First-principles data

* wurtzite boron arsenide (space group P6$_{3}$mc), at 16 GPa: HSE06 theoretical smallest direct gap 3.540 eV; vs measured: BAs (F-43m) at ambient pressure: smallest direct gap = 4.12 eV (298 K, ellipsometry)
* AsNbO$_{4}$ (space group Cmc2$_{1}$): HSE06 theoretical smallest direct gap 3.662 eV
* Ga$_{2}$Tl$_{2}$Se$_{3}$Te (space group R3m), biaxial ε$_{∥}$ = +2.4%, (0001) plane: optB88-vdW theoretical smallest direct gap 0.255 eV
* MgCa$_{4}$Te$_{5}$ (space group Immm), biaxial ε$_{∥}$ = +2%, (001) plane: HSE06 theoretical smallest direct gap 2.465 eV